Simulation summary

* Ca5MnP4(010) surface (Cm), 8.1 Å film: DFT-PBEsol (remark: not the ground state) magnetic moment 0.40 μB per atom
* CdHg4Se2Te3 (I-4m2), (100) surface, 9.0 Å film: DFT (r2SCAN) EA 4.46 eV
* Ni3Zn4 (P63/m), substitutional aluminum on the zinc site (next to 9 Ni and 3 Zn), 1 in 16: r²SCAN+SOC (remark: doubtful: it includes the strain energy of another functional's geometry) substitutional energy -0.94 eV
* AgAuIn4(101) surface (P4/mmm), 15.1 Å film: OFR2 work function 3.98 eV
* InLa3Ru(10-10) surface (P63/mmc), 19.5 Å film: DFT (r2SCAN) work function 2.96 eV
* O6Sr2TeZn (C2/m), substitutional fluorine on the oxygen site (5-fold site), 1 in 24: hybrid DFT (HSE06) (remark: doubtful: it includes the strain energy of another functional's geometry) substitutional energy 0.16 eV
* Ta5W4Zn (P4/mmm): DFT-PBEsol frequency of the lowest Γ-point optical mode (negative values denote imaginary frequencies) 44.13 cm⁻¹
* Ir3Ni4 (I4/mmm): DFT (r2SCAN) density of states within about 0.4 eV of the Fermi energy 1.419 states/eV per atom
* AlAs4Ga2In (I-42m), neutral interstitial lithium, 32-atom cell, from the pure elements: r²SCAN+D3(BJ)-ATM defect formation energy 0.28 eV
* HNSr(110) surface (Cmcm), 12.0 Å film: HISS calculated lowest direct band-gap energy E_dir 2.541 eV
* CaGeO3 perovskite (Pnma), substitutional yttrium on the calcium site, 1 in 8: DFT-PBEsol calculated largest eigenvalue gap in the neighborhood of the Fermi level 2.262 eV, calculated energy gap between occupied and unoccupied states 0.000 eV
* Fe3Ga2, (10-11) surface slab, about 8 Å thick, with Cu for the outermost Fe: hybrid DFT (HSE06) calculated Eg 0.00 eV
* Hf2Sc8Zr (P-1): DFT-PBEsol (remark: doubtful: it relaxed to a cell whose proportions differ from the given one's by over 8%; without LO-TO splitting) ω_max(Γ) 215 cm⁻¹
* Al3Ga2N5 (I-4m2), substitutional lead on the aluminum site (site 1 of 2), 1 in 15: r²SCAN+rVV10 cell spin magnetic moment 1 μ_B, largest local spin magnetic moment μ_spin 0.170 μ_B
* SrZnGa (Imm2), (010) surface, 11.3 Å film: r²SCAN+SOC (remark: doubtful: it includes the strain energy of another functional's geometry) surface energy γ 0.88 J/m2
* In6Mg5Sr(010) surface (Cmmm), 14.2 Å film: DFT-PBEsol (remark: doubtful) density of states within about 0.2 eV of the Fermi energy 0.477 states/eV per atom
* Mg3IrGa3Ge2 (P31m), Sb substituting for Ge, 1 in 6: hybrid DFT (HSE06) (remark: doubtful: it includes the strain energy of another functional's geometry) substitutional energy -0.17 eV
* AlNaSe2(001) surface (C2/m), 16.9 Å film: TM calculated Eg 2.86 eV
* Au2I4RbTl (I222): HISS+SOC calculated Eg 3.35 eV
* HKSn (P21/m): r²SCAN+SOC me* 0.15 m0
* AsC2Hf4Te (P-6m2), substitutional phosphorus on the carbon site, 1 in 8: r²SCAN+SOC density of states within about 0.4 eV of the Fermi energy 0.262 states/eV per atom
* AgF6PdRb2 (I4/mmm), neutral rubidium monovacancy, 30-atom cell: v2-sregTM density of states within about 0.4 eV of the Fermi energy 0.294 states/eV per atom
* Sc2HfZr2Co2 (P1): DFT (r2SCAN) density of states within about 0.4 eV of the Fermi energy 1.072 states/eV per atom, mixing energy relative to Sc2Zr3Co2 and Sc2Hf3Co2 in the C2/m structure 1.325 meV per atom
* Au3Sb2Sn (I4/mmm), substitutional bismuth on the tin site, 1 in 5: BEEF-vdW (remark: doubtful: it includes the strain energy of another functional's geometry) substitutional energy 0.25 eV